Relaxed structures from a DFT study of the etch step (*N)3Si(NH2) + HCl(g) → (*N)2SiCl(NH2) + *NH (HCl breaking the Si-N back bond) on β-Si3N4(10-10) with 4.5 NH2 and 4.5 NH per nm²

They can include metastable forms, forms that only their symmetry keeps from distorting, and reference structures, such as a clean host or a free molecule. Many lattices were held, and may come from another functional. Learned potentials proposed many of the starting structures, and made any amorphous part.

A slab (1 Cl, 31 H, 54 N and 36 Si atoms), relaxed in r2SCAN+rVV10 with the first 48 atoms held:
122
Lattice="11.5584 0 0 -1.5723 11.451 0 0 0 25" pbc="T T F"
H 10.957 0.417 6
H 8.768 2.325 6
H 6.58 4.234 6
H 4.391 6.142 6
H 2.203 8.051 6
H 0.014 9.96 6
H 4.838 0.961 7.159
H 2.649 2.869 7.159
H 0.461 4.778 7.159
H 9.831 6.686 7.159
H 7.642 8.595 7.159
H 5.454 10.504 7.159
Si 10.872 0.317 7.477
Si 8.683 2.225 7.477
Si 6.495 4.134 7.477
Si 4.306 6.042 7.477
Si 2.118 7.951 7.477
Si -0.071 9.859 7.477
N 5.232 0.477 7.955
N 9.247 0.663 7.975
N 3.044 2.386 7.955
N 7.058 2.571 7.975
N 0.855 4.294 7.955
N 4.87 4.48 7.975
N 10.225 6.203 7.955
N 2.681 6.388 7.975
N 8.037 8.111 7.955
N 0.493 8.297 7.975
N 5.848 10.02 7.955
N 9.863 10.205 7.975
N 0.355 1.511 8.179
N 9.725 3.42 8.179
N 7.536 5.328 8.179
N 5.348 7.237 8.179
N 3.159 9.145 8.179
N 0.971 11.054 8.179
Si 1.998 1.187 8.629
Si -0.191 3.095 8.629
Si 9.18 5.003 8.629
Si 6.991 6.912 8.629
Si 4.803 8.82 8.629
Si 2.614 10.729 8.629
Si 6.138 1.516 8.997
Si 3.95 3.425 8.997
Si 1.761 5.333 8.997
Si -0.427 7.242 8.997
Si 8.943 9.15 8.997
Si 6.754 11.059 8.997
N 2.869 4.407 9.941
N 7.254 0.6 9.953
N 5.061 2.507 9.95
N 0.695 6.348 9.955
N 10.084 8.241 9.962
N 7.869 10.142 9.951
N 9.279 5.082 10.348
N 4.927 8.909 10.349
N 2.737 10.825 10.348
N 2.106 1.271 10.352
N -0.079 3.178 10.354
N 7.104 6.997 10.355
Si 3.234 0.36 11.296
Si 1.041 2.258 11.314
Si 10.395 4.153 11.3
Si 8.211 6.063 11.308
Si 6.033 7.985 11.31
Si 3.856 9.901 11.289
Si 7.369 0.728 11.688
Si 5.182 2.633 11.683
Si 3.007 4.518 11.667
Si 0.818 6.372 11.669
Si 10.115 8.358 11.682
Si 7.98 10.275 11.683
N 2.447 6.093 12.111
N 9.624 9.935 12.136
N 9.006 0.396 12.182
N 6.811 2.301 12.163
N 4.635 4.215 12.156
N 4.137 1.419 12.289
N 1.963 3.321 12.279
N -0.251 5.217 12.267
N 9.117 7.134 12.295
N 2.933 8.837 12.302
N 6.941 9.058 12.293
N 0.748 10.75 12.327
N 4.75 10.961 12.293
N 0.148 1.229 12.391
N 9.498 3.133 12.358
N 7.316 5.041 12.37
N 5.122 6.961 12.374
N 0.218 7.954 12.389
Si 3.481 7.273 12.816
Si 10.076 1.578 12.868
Si 7.878 3.471 12.861
Si 5.696 5.389 12.869
Si 1.401 9.289 12.932
Si -0.873 11.109 12.869
H 4.333 1.084 13.223
H 2.08 3.062 13.249
H 7.153 8.717 13.222
H 4.977 10.601 13.21
H -0.389 5.213 13.277
H 9.291 6.856 13.261
H -0.102 7.554 13.356
N 3.248 7.019 14.5
N 10.056 1.429 14.589
N 7.827 3.247 14.569
N 5.651 5.196 14.579
N 1.397 9.366 14.625
N -0.965 10.976 14.581
H 2.359 6.614 14.777
H 11.361 0.055 14.927
H -1.055 10.024 14.926
H 9.132 1.61 14.973
H 10.695 2.078 15.042
H 6.909 3.446 14.958
H 4.782 5.542 14.98
H 0.907 10.176 14.993
H 8.509 3.801 15.08
H 6.425 5.633 15.068
Cl -0.581 6.724 15.066
H 3.495 7.758 15.145
H 1.163 8.547 15.174

A slab (1 Cl, 31 H, 54 N and 36 Si atoms), relaxed in r2SCAN+rVV10 with the first 48 atoms held:
122
Lattice="11.5584 0 0 -1.5723 11.451 0 0 0 25" pbc="T T F"
H 10.957 0.417 6
H 8.768 2.325 6
H 6.58 4.234 6
H 4.391 6.142 6
H 2.203 8.051 6
H 0.014 9.96 6
H 4.838 0.961 7.159
H 2.649 2.869 7.159
H 0.461 4.778 7.159
H 9.831 6.686 7.159
H 7.642 8.595 7.159
H 5.454 10.504 7.159
Si 10.872 0.317 7.477
Si 8.683 2.225 7.477
Si 6.495 4.134 7.477
Si 4.306 6.042 7.477
Si 2.118 7.951 7.477
Si -0.071 9.859 7.477
N 5.232 0.477 7.955
N 9.247 0.663 7.975
N 3.044 2.386 7.955
N 7.058 2.571 7.975
N 0.855 4.294 7.955
N 4.87 4.48 7.975
N 10.225 6.203 7.955
N 2.681 6.388 7.975
N 8.037 8.111 7.955
N 0.493 8.297 7.975
N 5.848 10.02 7.955
N 9.863 10.205 7.975
N 0.355 1.511 8.179
N 9.725 3.42 8.179
N 7.536 5.328 8.179
N 5.348 7.237 8.179
N 3.159 9.145 8.179
N 0.971 11.054 8.179
Si 1.998 1.187 8.629
Si -0.191 3.095 8.629
Si 9.18 5.003 8.629
Si 6.991 6.912 8.629
Si 4.803 8.82 8.629
Si 2.614 10.729 8.629
Si 6.138 1.516 8.997
Si 3.95 3.425 8.997
Si 1.761 5.333 8.997
Si -0.427 7.242 8.997
Si 8.943 9.15 8.997
Si 6.754 11.059 8.997
N 7.261 0.601 9.941
N 5.068 2.513 9.94
N 2.875 4.418 9.942
N 0.691 6.331 9.927
N 10.063 8.232 9.933
N 7.876 10.139 9.949
N 2.099 1.241 10.369
N -0.069 3.172 10.359
N 9.318 5.128 10.364
N 7.084 7.009 10.357
N 4.879 8.897 10.37
N 2.703 10.787 10.369
Si 3.244 0.364 11.324
Si 1.051 2.26 11.321
Si 10.425 4.18 11.311
Si 8.224 6.099 11.311
Si 6.036 8.004 11.322
Si 3.866 9.92 11.329
Si 0.808 6.431 11.638
Si 10.157 8.373 11.645
Si 7.401 0.76 11.663
Si 5.205 2.664 11.661
Si 3.011 4.564 11.664
Si 8.02 10.291 11.677
N 9.035 0.416 12.146
N 6.838 2.333 12.142
N 4.644 4.243 12.136
N 2.454 6.156 12.114
N 0.196 7.956 12.129
N 9.674 9.963 12.139
N 4.162 1.461 12.271
N 1.973 3.346 12.301
N -0.18 5.198 12.304
N 9.102 7.187 12.285
N 6.964 9.081 12.289
N 4.792 11.006 12.272
N 0.171 1.237 12.408
N 9.524 3.145 12.359
N 7.331 5.065 12.371
N 5.139 6.989 12.413
N 0.847 10.838 12.538
N 3.049 8.964 12.582
Si 7.906 3.496 12.849
Si 10.096 1.582 12.854
Si 5.708 5.403 12.857
Si 3.496 7.307 12.874
Si -0.828 11.122 12.922
H 0.267 4.674 13.047
H 2.338 2.894 13.131
H 0.098 7.842 13.141
H 4.356 1.134 13.212
H 8.703 7.367 13.195
H 6.567 9.274 13.199
H 4.48 11.113 13.231
Si 1.893 9.862 13.497
N 10.012 1.391 14.573
N 7.847 3.249 14.561
N 5.673 5.124 14.566
N 3.407 6.91 14.557
N 2.734 10.94 14.57
N -0.923 11.109 14.638
H 9.086 1.629 14.924
H 6.934 3.5 14.935
H 2.479 6.762 14.923
H 11.312 0.023 14.96
H 4.77 5.391 14.951
Cl 0.903 8.645 14.964
H 3.664 0.073 15.101
H 10.684 1.968 15.07
H 8.549 3.776 15.07
H 6.392 5.629 15.075
H -0.718 10.244 15.113
H 3.912 7.512 15.197
H 3.367 10.5 15.228

A slab (1 Cl, 31 H, 54 N and 36 Si atoms), relaxed in r2SCAN+rVV10 with the first 48 atoms held:
122
Lattice="11.5584 0 0 -1.5723 11.451 0 0 0 25" pbc="T T F"
H 10.957 0.417 6
H 8.768 2.325 6
H 6.58 4.234 6
H 4.391 6.142 6
H 2.203 8.051 6
H 0.014 9.96 6
H 4.838 0.961 7.159
H 2.649 2.869 7.159
H 0.461 4.778 7.159
H 9.831 6.686 7.159
H 7.642 8.595 7.159
H 5.454 10.504 7.159
Si 10.872 0.317 7.477
Si 8.683 2.225 7.477
Si 6.495 4.134 7.477
Si 4.306 6.042 7.477
Si 2.118 7.951 7.477
Si -0.071 9.859 7.477
N 5.232 0.477 7.955
N 9.247 0.663 7.975
N 3.044 2.386 7.955
N 7.058 2.571 7.975
N 0.855 4.294 7.955
N 4.87 4.48 7.975
N 10.225 6.203 7.955
N 2.681 6.388 7.975
N 8.037 8.111 7.955
N 0.493 8.297 7.975
N 5.848 10.02 7.955
N 9.863 10.205 7.975
N 0.355 1.511 8.179
N 9.725 3.42 8.179
N 7.536 5.328 8.179
N 5.348 7.237 8.179
N 3.159 9.145 8.179
N 0.971 11.054 8.179
Si 1.998 1.187 8.629
Si -0.191 3.095 8.629
Si 9.18 5.003 8.629
Si 6.991 6.912 8.629
Si 4.803 8.82 8.629
Si 2.614 10.729 8.629
Si 6.138 1.516 8.997
Si 3.95 3.425 8.997
Si 1.761 5.333 8.997
Si -0.427 7.242 8.997
Si 8.943 9.15 8.997
Si 6.754 11.059 8.997
N 7.257 0.608 9.934
N 5.061 2.506 9.943
N 2.875 4.418 9.941
N 0.684 6.322 9.937
N 10.053 8.233 9.938
N 7.864 10.139 9.942
N 2.128 1.261 10.363
N -0.058 3.177 10.36
N 9.312 5.088 10.359
N 7.116 6.993 10.361
N 4.914 8.886 10.366
N 2.736 10.796 10.368
Si 3.246 0.345 11.323
Si 1.063 2.259 11.314
Si 10.433 4.17 11.312
Si 8.244 6.079 11.312
Si 6.05 7.98 11.317
Si 3.869 9.898 11.321
Si 7.389 0.747 11.655
Si 5.193 2.643 11.668
Si 3.007 4.556 11.663
Si 0.816 6.462 11.656
Si 10.187 8.374 11.657
Si 7.999 10.279 11.666
N 9.021 0.408 12.128
N 6.832 2.32 12.129
N 4.641 4.223 12.136
N 2.456 6.145 12.115
N 0.273 8.046 12.098
N 9.637 9.952 12.128
N 4.163 1.423 12.302
N 1.968 3.344 12.301
N -0.219 5.251 12.302
N 9.153 7.159 12.299
N 6.957 9.065 12.303
N 4.798 10.971 12.288
N 0.175 1.225 12.386
N 9.544 3.133 12.379
N 7.356 5.044 12.383
N 5.165 6.951 12.401
N 0.793 10.765 12.411
N 3.002 8.892 12.478
Si 10.099 1.555 12.85
Si 7.913 3.465 12.852
Si 5.724 5.367 12.859
Si 3.532 7.265 12.876
Si 1.324 9.176 12.874
Si -0.847 11.098 12.865
H 5.27 10.491 13.047
H 2.326 2.905 13.141
H 0.154 4.806 13.131
H 9.515 6.714 13.133
H 7.309 8.628 13.146
H 4.494 1.009 13.167
H 3.713 9.803 14.256
N 10.029 1.276 14.553
N 7.855 3.19 14.555
N 5.663 5.083 14.561
N 3.437 6.939 14.567
N 1.168 8.807 14.553
N -0.925 10.818 14.564
H 9.108 1.486 14.93
H 6.946 3.427 14.944
H 4.745 5.298 14.942
H 2.507 7.14 14.928
H 0.211 8.95 14.864
H 9.737 11.099 14.955
H 10.715 1.796 15.09
H 8.566 3.685 15.083
H 6.355 5.598 15.096
H 4.105 7.446 15.138
H -0.181 11.245 15.105
H 1.769 9.318 15.191
Cl 4.099 10.272 15.418

A slab (1 Cl, 31 H, 54 N and 36 Si atoms), relaxed in r2SCAN+rVV10 with the first 48 atoms held:
122
Lattice="11.5584 0 0 -1.5723 11.451 0 0 0 25" pbc="T T F"
H 10.957 0.417 6
H 8.768 2.325 6
H 6.58 4.234 6
H 4.391 6.142 6
H 2.203 8.051 6
H 0.014 9.96 6
H 4.838 0.961 7.159
H 2.649 2.869 7.159
H 0.461 4.778 7.159
H 9.831 6.686 7.159
H 7.642 8.595 7.159
H 5.454 10.504 7.159
Si 10.872 0.317 7.477
Si 8.683 2.225 7.477
Si 6.495 4.134 7.477
Si 4.306 6.042 7.477
Si 2.118 7.951 7.477
Si -0.071 9.859 7.477
N 5.232 0.477 7.955
N 9.247 0.663 7.975
N 3.044 2.386 7.955
N 7.058 2.571 7.975
N 0.855 4.294 7.955
N 4.87 4.48 7.975
N 10.225 6.203 7.955
N 2.681 6.388 7.975
N 8.037 8.111 7.955
N 0.493 8.297 7.975
N 5.848 10.02 7.955
N 9.863 10.205 7.975
N 0.355 1.511 8.179
N 9.725 3.42 8.179
N 7.536 5.328 8.179
N 5.348 7.237 8.179
N 3.159 9.145 8.179
N 0.971 11.054 8.179
Si 1.998 1.187 8.629
Si -0.191 3.095 8.629
Si 9.18 5.003 8.629
Si 6.991 6.912 8.629
Si 4.803 8.82 8.629
Si 2.614 10.729 8.629
Si 6.138 1.516 8.997
Si 3.95 3.425 8.997
Si 1.761 5.333 8.997
Si -0.427 7.242 8.997
Si 8.943 9.15 8.997
Si 6.754 11.059 8.997
N 5.06 2.506 9.949
N 2.869 4.406 9.941
N 7.255 0.599 9.953
N 0.695 6.348 9.955
N 10.085 8.241 9.962
N 7.869 10.142 9.951
N 9.279 5.083 10.348
N 2.735 10.825 10.349
N 2.104 1.27 10.353
N -0.081 3.177 10.354
N 7.103 6.998 10.356
N 4.925 8.909 10.35
Si 3.236 0.362 11.298
Si 1.043 2.26 11.314
Si 10.397 4.155 11.3
Si 8.213 6.066 11.309
Si 6.034 7.988 11.312
Si 3.858 9.904 11.292
Si 7.372 0.731 11.686
Si 5.185 2.636 11.681
Si 3.01 4.521 11.666
Si 0.82 6.374 11.669
Si 10.117 8.361 11.683
Si 7.983 10.278 11.683
N 2.451 6.097 12.109
N 9.628 9.939 12.134
N 9.009 0.399 12.181
N 6.815 2.305 12.158
N 4.64 4.219 12.154
N 4.141 1.423 12.285
N 1.966 3.325 12.276
N -0.247 5.218 12.268
N 9.121 7.137 12.295
N 2.937 8.843 12.312
N 6.945 9.061 12.291
N 0.751 10.757 12.335
N 4.755 10.965 12.29
N 0.151 1.235 12.397
N 9.5 3.138 12.364
N 7.32 5.045 12.376
N 5.125 6.966 12.381
N 0.221 7.956 12.389
Si 3.483 7.277 12.82
Si 10.077 1.582 12.871
Si 7.879 3.474 12.862
Si 5.698 5.393 12.87
Si 1.402 9.293 12.938
Si -0.872 11.114 12.872
H 4.293 1.125 13.239
H 7.135 8.737 13.23
H 4.951 10.632 13.225
H 2.037 3.098 13.259
H -0.392 5.22 13.277
H 9.29 6.861 13.262
H -0.098 7.556 13.356
N 3.242 7.014 14.502
N 10.051 1.432 14.591
N 7.818 3.242 14.569
N 5.65 5.197 14.581
N 1.391 9.365 14.63
N -0.97 10.979 14.584
H 2.347 6.615 14.771
H 11.359 0.065 14.927
H 6.896 3.442 14.949
H -1.07 10.028 14.928
H 9.121 1.606 14.967
H 10.677 2.093 15.046
H 4.781 5.549 14.979
H 0.898 10.174 14.998
H 8.492 3.801 15.085
H 6.424 5.636 15.068
Cl -0.575 6.719 15.066
H 3.485 7.752 15.151
H 1.151 8.544 15.176

A slab (1 Cl, 31 H, 54 N and 36 Si atoms), relaxed in r2SCAN+rVV10 with the first 48 atoms held:
122
Lattice="11.5584 0 0 -1.5723 11.451 0 0 0 25" pbc="T T F"
H 10.957 0.417 6
H 8.768 2.325 6
H 6.58 4.234 6
H 4.391 6.142 6
H 2.203 8.051 6
H 0.014 9.96 6
H 4.838 0.961 7.159
H 2.649 2.869 7.159
H 0.461 4.778 7.159
H 9.831 6.686 7.159
H 7.642 8.595 7.159
H 5.454 10.504 7.159
Si 10.872 0.317 7.477
Si 8.683 2.225 7.477
Si 6.495 4.134 7.477
Si 4.306 6.042 7.477
Si 2.118 7.951 7.477
Si -0.071 9.859 7.477
N 5.232 0.477 7.955
N 9.247 0.663 7.975
N 3.044 2.386 7.955
N 7.058 2.571 7.975
N 0.855 4.294 7.955
N 4.87 4.48 7.975
N 10.225 6.203 7.955
N 2.681 6.388 7.975
N 8.037 8.111 7.955
N 0.493 8.297 7.975
N 5.848 10.02 7.955
N 9.863 10.205 7.975
N 0.355 1.511 8.179
N 9.725 3.42 8.179
N 7.536 5.328 8.179
N 5.348 7.237 8.179
N 3.159 9.145 8.179
N 0.971 11.054 8.179
Si 1.998 1.187 8.629
Si -0.191 3.095 8.629
Si 9.18 5.003 8.629
Si 6.991 6.912 8.629
Si 4.803 8.82 8.629
Si 2.614 10.729 8.629
Si 6.138 1.516 8.997
Si 3.95 3.425 8.997
Si 1.761 5.333 8.997
Si -0.427 7.242 8.997
Si 8.943 9.15 8.997
Si 6.754 11.059 8.997
N 7.264 0.612 9.936
N 5.064 2.509 9.939
N 2.874 4.415 9.946
N 0.684 6.325 9.937
N 10.054 8.228 9.935
N 7.871 10.144 9.944
N 2.097 1.231 10.364
N -0.072 3.16 10.359
N 9.305 5.093 10.361
N 7.103 7 10.359
N 4.905 8.895 10.369
N 2.741 10.818 10.371
Si 3.251 0.372 11.323
Si 1.046 2.242 11.321
Si 10.412 4.149 11.31
Si 8.213 6.068 11.308
Si 6.042 7.991 11.321
Si 3.882 9.922 11.324
Si 7.415 0.76 11.66
Si 5.207 2.664 11.66
Si 3.008 4.556 11.671
Si 0.8 6.42 11.653
Si 10.141 8.34 11.65
Si 8.014 10.294 11.669
N 9.047 0.416 12.142
N 6.839 2.327 12.115
N 2.444 6.146 12.13
N 0.179 7.946 12.136
N 9.657 9.932 12.13
N 4.638 4.232 12.152
N 4.176 1.454 12.263
N 1.957 3.343 12.288
N -0.227 5.203 12.317
N 9.081 7.152 12.326
N 6.969 9.071 12.304
N 4.833 10.978 12.301
N 0.183 1.207 12.407
N 9.52 3.125 12.369
N 7.325 5.035 12.363
N 5.136 6.97 12.392
N 3.044 8.966 12.546
N 0.869 10.852 12.548
Si 10.111 1.583 12.907
Si 7.901 3.47 12.85
Si 5.709 5.393 12.864
Si 3.495 7.315 12.865
Si -0.829 11.081 12.873
H 9.566 6.615 13.041
H 5.353 10.412 12.969
H 0.184 4.69 13.089
H 7.376 8.581 13.093
H 2.172 3 13.216
H 0.218 7.99 13.155
H 4.113 1.33 13.267
Si 1.995 9.951 13.533
H 3.745 11.339 14.228
N 10.104 1.565 14.613
N 7.833 3.223 14.552
N 5.687 5.148 14.574
N 3.407 6.939 14.551
N -1.118 10.894 14.563
N 2.854 11.01 14.586
H 2.48 6.753 14.905
H 10.188 9.966 14.87
H 10.608 0.772 14.996
H 9.194 1.693 15.038
H 6.937 3.49 14.951
H 4.805 5.464 14.971
Cl 1.024 8.817 15.031
H 8.58 3.663 15.078
H 6.442 5.622 15.058
H 3.862 7.587 15.183
H -0.431 11.274 15.202
H 2.92 10.753 15.56

A slab (1 Cl, 31 H, 54 N and 36 Si atoms), relaxed in r2SCAN+rVV10 with the first 48 atoms held:
122
Lattice="11.5584 0 0 -1.5723 11.451 0 0 0 25" pbc="T T F"
H 10.957 0.417 6
H 8.768 2.325 6
H 6.58 4.234 6
H 4.391 6.142 6
H 2.203 8.051 6
H 0.014 9.96 6
H 4.838 0.961 7.159
H 2.649 2.869 7.159
H 0.461 4.778 7.159
H 9.831 6.686 7.159
H 7.642 8.595 7.159
H 5.454 10.504 7.159
Si 10.872 0.317 7.477
Si 8.683 2.225 7.477
Si 6.495 4.134 7.477
Si 4.306 6.042 7.477
Si 2.118 7.951 7.477
Si -0.071 9.859 7.477
N 5.232 0.477 7.955
N 9.247 0.663 7.975
N 3.044 2.386 7.955
N 7.058 2.571 7.975
N 0.855 4.294 7.955
N 4.87 4.48 7.975
N 10.225 6.203 7.955
N 2.681 6.388 7.975
N 8.037 8.111 7.955
N 0.493 8.297 7.975
N 5.848 10.02 7.955
N 9.863 10.205 7.975
N 0.355 1.511 8.179
N 9.725 3.42 8.179
N 7.536 5.328 8.179
N 5.348 7.237 8.179
N 3.159 9.145 8.179
N 0.971 11.054 8.179
Si 1.998 1.187 8.629
Si -0.191 3.095 8.629
Si 9.18 5.003 8.629
Si 6.991 6.912 8.629
Si 4.803 8.82 8.629
Si 2.614 10.729 8.629
Si 6.138 1.516 8.997
Si 3.95 3.425 8.997
Si 1.761 5.333 8.997
Si -0.427 7.242 8.997
Si 8.943 9.15 8.997
Si 6.754 11.059 8.997
N 7.261 0.611 9.934
N 5.064 2.51 9.939
N 2.874 4.415 9.945
N 0.685 6.324 9.933
N 10.053 8.23 9.934
N 7.872 10.146 9.946
N 2.094 1.224 10.37
N -0.068 3.162 10.362
N 9.308 5.096 10.362
N 7.105 7 10.359
N 4.907 8.895 10.368
N 2.736 10.81 10.372
Si 3.242 0.352 11.332
Si 1.047 2.242 11.324
Si 10.417 4.158 11.308
Si 8.219 6.076 11.309
Si 6.044 7.99 11.321
Si 3.878 9.915 11.323
Si 0.801 6.423 11.647
Si 7.4 0.752 11.656
Si 5.203 2.661 11.658
Si 3.009 4.555 11.669
Si 10.147 8.358 11.65
Si 8.026 10.288 11.673
N 9.03 0.408 12.14
N 6.834 2.322 12.119
N 2.446 6.142 12.127
N 0.183 7.947 12.119
N 9.673 9.953 12.136
N 4.639 4.23 12.151
N 4.17 1.451 12.261
N 1.96 3.341 12.297
N -0.215 5.199 12.322
N 9.086 7.163 12.319
N 6.971 9.072 12.302
N 4.825 10.973 12.302
N 0.171 1.22 12.415
N 9.523 3.129 12.368
N 7.33 5.037 12.364
N 5.138 6.968 12.39
N 3.049 8.955 12.543
N 0.872 10.83 12.56
Si 7.898 3.471 12.843
Si 10.094 1.564 12.861
Si 5.711 5.394 12.862
Si 3.497 7.309 12.867
Si -0.813 11.104 12.932
H 0.266 4.648 13.025
H 5.355 10.404 12.96
H 9.544 6.653 13.07
H 0.218 7.985 13.137
H 7.355 8.598 13.113
H 2.269 2.932 13.171
H 4.202 1.251 13.253
Si 1.996 9.915 13.538
H 3.786 11.262 14.275
N 9.992 1.371 14.575
N 7.809 3.216 14.552
N 5.681 5.155 14.575
N 3.397 6.947 14.555
N 2.951 10.815 14.631
N -0.952 11.095 14.639
H 9.063 1.601 14.921
H 6.892 3.469 14.916
H 2.477 6.688 14.881
H 9.694 11.435 14.941
H 4.805 5.507 14.96
Cl 0.961 8.753 14.983
H 10.667 1.925 15.091
H 8.504 3.731 15.083
H 6.441 5.629 15.052
H -0.722 10.247 15.132
H 3.766 7.648 15.188
H 2.529 11.303 15.408

A slab (1 Cl, 31 H, 54 N and 36 Si atoms), relaxed in r2SCAN+rVV10 with the first 48 atoms held:
122
Lattice="11.5584 0 0 -1.5723 11.451 0 0 0 25" pbc="T T F"
H 10.956 0.417 6
H 8.768 2.326 6
H 6.58 4.234 6
H 4.391 6.142 6
H 2.203 8.051 6
H 0.014 9.96 6
H 4.838 0.961 7.159
H 2.649 2.87 7.159
H 0.461 4.778 7.159
H 9.831 6.686 7.159
H 7.642 8.595 7.159
H 5.454 10.504 7.159
Si 10.872 0.317 7.477
Si 8.683 2.225 7.477
Si 6.495 4.134 7.477
Si 4.306 6.042 7.477
Si 2.118 7.951 7.477
Si -0.071 9.859 7.477
N 5.232 0.477 7.956
N 9.247 0.663 7.975
N 3.044 2.386 7.956
N 7.058 2.571 7.975
N 0.855 4.294 7.956
N 4.87 4.48 7.975
N 10.225 6.203 7.956
N 2.681 6.388 7.975
N 8.037 8.111 7.956
N 0.493 8.297 7.975
N 5.848 10.02 7.956
N 9.863 10.205 7.975
N 0.355 1.511 8.179
N 9.725 3.42 8.179
N 7.536 5.328 8.179
N 5.348 7.237 8.179
N 3.159 9.145 8.179
N 0.971 11.054 8.179
Si 1.998 1.186 8.629
Si -0.19 3.095 8.629
Si 9.18 5.004 8.629
Si 6.991 6.912 8.629
Si 4.802 8.82 8.629
Si 2.614 10.729 8.629
Si 6.138 1.516 8.997
Si 3.95 3.425 8.997
Si 1.761 5.333 8.997
Si -0.427 7.242 8.997
Si 8.943 9.15 8.997
Si 6.754 11.059 8.997
N 7.26 0.61 9.932
N 5.065 2.511 9.94
N 2.875 4.417 9.946
N 0.686 6.328 9.937
N 10.054 8.23 9.938
N 7.868 10.142 9.941
N 2.1 1.228 10.367
N -0.065 3.165 10.359
N 9.31 5.092 10.363
N 7.106 6.996 10.359
N 4.907 8.893 10.369
N 2.74 10.813 10.373
Si 3.252 0.363 11.33
Si 1.052 2.244 11.319
Si 10.422 4.156 11.311
Si 8.223 6.073 11.309
Si 6.048 7.99 11.321
Si 3.881 9.915 11.326
Si 7.402 0.757 11.651
Si 5.207 2.665 11.659
Si 3.011 4.56 11.669
Si 0.802 6.432 11.653
Si 10.144 8.358 11.656
Si 8.018 10.291 11.663
N 9.033 0.414 12.12
N 6.842 2.328 12.113
N 2.448 6.15 12.126
N 0.182 7.957 12.137
N 9.662 9.958 12.122
N 4.642 4.234 12.151
N 4.176 1.457 12.265
N 1.962 3.344 12.293
N -0.215 5.206 12.319
N 9.082 7.166 12.318
N 6.968 9.077 12.302
N 4.826 10.98 12.3
N 0.182 1.214 12.402
N 9.538 3.125 12.38
N 7.34 5.035 12.372
N 5.148 6.967 12.395
N 3.055 8.959 12.551
N 0.882 10.847 12.564
Si 7.91 3.467 12.847
Si 10.107 1.552 12.86
Si 5.719 5.391 12.864
Si 3.507 7.309 12.866
Si -0.811 11.082 12.906
H 5.347 10.419 12.971
H 0.237 4.676 13.056
H 9.514 6.675 13.095
H 7.357 8.607 13.112
H 2.245 2.953 13.183
H 0.222 8.011 13.155
H 4.129 1.319 13.268
Si 2.006 9.937 13.549
H 3.744 11.35 14.222
N 3.436 6.914 14.549
N 10 1.295 14.564
N 7.835 3.198 14.554
N 5.699 5.132 14.574
N -0.989 10.843 14.586
N 2.863 11.01 14.596
H 9.093 1.579 14.929
H 6.923 3.449 14.93
H 2.504 6.771 14.912
H 9.648 11.08 14.938
H 4.814 5.441 14.969
Cl 1.069 8.785 15.032
H 10.726 1.751 15.106
H 8.539 3.705 15.08
H 6.448 5.614 15.061
H 3.916 7.553 15.173
H -0.279 11.22 15.199
H 2.968 10.719 15.557

A slab (1 Cl, 31 H, 54 N and 36 Si atoms), relaxed in r2SCAN+rVV10 with the first 48 atoms held:
122
Lattice="11.5584 0 0 -1.5723 11.451 0 0 0 25" pbc="T T F"
H 10.957 0.417 6
H 8.768 2.325 6
H 6.58 4.234 6
H 4.391 6.142 6
H 2.203 8.051 6
H 0.014 9.96 6
H 4.838 0.961 7.159
H 2.649 2.869 7.159
H 0.461 4.778 7.159
H 9.831 6.686 7.159
H 7.642 8.595 7.159
H 5.454 10.504 7.159
Si 10.872 0.317 7.477
Si 8.683 2.225 7.477
Si 6.495 4.134 7.477
Si 4.306 6.042 7.477
Si 2.118 7.951 7.477
Si -0.071 9.859 7.477
N 5.232 0.477 7.955
N 9.247 0.663 7.975
N 3.044 2.386 7.955
N 7.058 2.571 7.975
N 0.855 4.294 7.955
N 4.87 4.48 7.975
N 10.225 6.203 7.955
N 2.681 6.388 7.975
N 8.037 8.111 7.955
N 0.493 8.297 7.975
N 5.848 10.02 7.955
N 9.863 10.205 7.975
N 0.355 1.511 8.179
N 9.725 3.42 8.179
N 7.536 5.328 8.179
N 5.348 7.237 8.179
N 3.159 9.145 8.179
N 0.971 11.054 8.179
Si 1.998 1.187 8.629
Si -0.191 3.095 8.629
Si 9.18 5.003 8.629
Si 6.991 6.912 8.629
Si 4.803 8.82 8.629
Si 2.614 10.729 8.629
Si 6.138 1.516 8.997
Si 3.95 3.425 8.997
Si 1.761 5.333 8.997
Si -0.427 7.242 8.997
Si 8.943 9.15 8.997
Si 6.754 11.059 8.997
N 7.258 0.595 9.946
N 5.063 2.496 9.94
N 2.869 4.41 9.942
N 0.689 6.329 9.948
N 10.062 8.242 9.952
N 7.874 10.145 9.952
N 2.105 1.275 10.347
N 2.732 10.824 10.35
N -0.078 3.194 10.352
N 9.29 5.095 10.362
N 7.105 6.999 10.361
N 4.923 8.914 10.361
Si 3.257 0.384 11.293
Si 1.063 2.296 11.293
Si 10.42 4.187 11.31
Si 8.222 6.085 11.321
Si 6.039 7.99 11.319
Si 3.86 9.913 11.309
Si 7.381 0.741 11.671
Si 5.185 2.629 11.665
Si 2.999 4.538 11.667
Si 0.826 6.453 11.675
Si 10.187 8.353 11.679
Si 7.987 10.276 11.678
N 6.831 2.32 12.132
N 4.64 4.21 12.107
N 2.467 6.124 12.144
N 9.021 0.41 12.153
N 0.271 8.03 12.159
N 9.633 9.939 12.175
N 0.146 1.251 12.338
N 4.153 1.429 12.288
N 1.949 3.349 12.295
N -0.229 5.254 12.308
N 9.15 7.147 12.307
N 6.971 9.053 12.283
N 0.766 10.788 12.336
N 4.775 10.98 12.277
N 9.523 3.159 12.387
N 7.326 5.066 12.412
N 5.149 6.965 12.407
N 2.954 8.889 12.38
Si -0.852 11.149 12.731
Si 10.082 1.585 12.838
Si 1.317 9.228 12.834
Si 7.884 3.48 12.854
Si 5.67 5.37 12.851
Si 3.501 7.315 12.858
H 0.123 4.807 13.147
H 9.502 6.699 13.145
H 7.107 8.768 13.243
H 3.849 1.507 13.263
H 2.122 3.02 13.251
H 4.539 11.014 13.259
N 5.384 5.072 14.517
N 10.098 1.34 14.56
N 7.824 3.17 14.555
N 3.237 7.235 14.566
N 1.084 9.2 14.559
N -0.872 11.114 14.552
H 4.794 4.303 14.808
H 1.36 0.421 14.881
H 6.889 3.207 14.944
H 1.391 8.311 14.95
H -0.49 10.211 14.883
H 9.741 11.364 14.888
H 9.179 1.523 14.956
H 10.755 1.963 15.029
H 3.523 6.346 14.963
H 1.617 9.93 15.029
H 8.424 3.755 15.126
H 3.703 7.969 15.091
Cl 2.702 1.968 15.198
H 5.875 5.507 15.282
